Computed values

Formula; Symmetry; Case; Method; Remark; Formation energy for E_F in the middle of the band gap [eV]
CaY2S4 (calcium yttrium sulfide); Pnma; calcium vacancy, in the growth that favours it most; r2SCAN with HSE06 band edges; further charges may be stable; 1.18
orthorhombic Ru2Si3; -; silicon vacancy, site 8d at 0.18 0.06 0.59, in the growth that favours it most; r2SCAN with HSE06 band edges; further charges may be stable; 1.81